1. In₂UI₄Cl₂ (C2/m, No. 12): r2SCAN+rVV10 electron m* at 24° relative to [101] 2.5 m_e, b-axis electron effective mass 4.9 m_e, electron m* at 14° relative to [10−1] 30 m_e
2. TmWO₄Br (P-1, No. 2): r2SCAN electron effective mass at 25° from the b axis 1.4 m_e, effective electron mass at 23° to the a* axis 1.8 m_e, electron m* at 16° relative to [011] 2.3 m_e
3. Y₄O₄S₃ (Amm2, No. 38): r2SCAN electron effective mass along [100] 0.15 m_e, b-axis electron effective mass 1.8 m_e, electron m* (∥ c) 5.2 m_e
4. Na₂MgGeCl₆ (R3, No. 146): r2SCAN effective mass of electrons in the (001) plane 1.5 m_e, electron m* (∥ c) 0.70 m_e